First-principles data

Task: estimate the DFT (r2SCAN) result for U2Ga3Al intermetallic (P6_3/mmc).
Answer: L* 81, CIE 1976 a* coordinate -2, CIELAB yellow-blue coordinate b* 4 and C* (CIELAB color) 4

Task: estimate the r2SCAN+rVV10 result for Cs4AsBr (C2/c).
Answer: Br quadrupolar coupling magnitude 29.9 MHz and maximum bromine nuclear quadrupole resonance (NQR) frequency 15.1 MHz

Task: estimate the DFT (r2SCAN) result for RuTl2Br2F4 (P-1).
Answer: heat of formation -1.61 eV per atom

Q: What does DFT (r2SCAN) give for the barium calcium manganese nitride Ba3Ca3Mn2N8 (P2_12_12_1)?
A: The average volume per atom is 16.6 Å³/atom.

Task: estimate the r2SCAN+rVV10 result for C20H18CoN6O10 (P-1).
Answer: density of states effective mass for electrons 7.2 m_e, effective DOS Nc (T = 300 K) 4.8e+20 per cm³, gap to the next-higher conduction band in the same spin channel 0.00 eV, opposite-spin CB edge relative to the overall CB minimum 0.00 eV, hole mass 36 m_e and density of states effective mass of holes 8.8 m_e

Q: What does DFT (r2SCAN) give for NaBe2GaCl6 (C2/c)?
A: The n(Ga 4s) per atom summed over filled states is 1.9, the barycentre of the filled part of the Ga 4s band referenced to the valence band edge Ev is -2.10 eV, the n(Ga 4p) per atom summed over filled states is 0.7, the n(Cl 3p) per atom summed over filled states is 5.4 and the barycentre of the filled part of the Cl 3p band referenced to the valence band edge Ev is -2.27 eV.

Q: What does r2SCAN+rVV10 shifted to the HSE06 gap give for the barium tin sulfide BaSnS2 (Pnma)?
A: The calculated onset–gap separation (E_onset − E_gap) is 0.14 eV, the lowest photon energy with direct absorption coefficient α_dir ≥ 10 μm⁻¹ is 2.63 eV, the α at 589 nm (direct transitions only) is 1.8 per μm and the theoretical maximum power conversion efficiency of a 0.5 μm thick solar cell from direct absorption is 20.0 %.

Task: estimate the DFT (r2SCAN) result for YSc3 intermetallic (P6_3/mmc).
Answer: Vzz(Y) 0.54 ×10²¹ V/m², ηQ(Y) 0.00, Vzz(Sc) -0.10 ×10²¹ V/m², ηQ(Sc) 0.91, Sc quadrupolar coupling magnitude 0.534 MHz and maximum scandium nuclear quadrupole resonance (NQR) frequency 0.104 MHz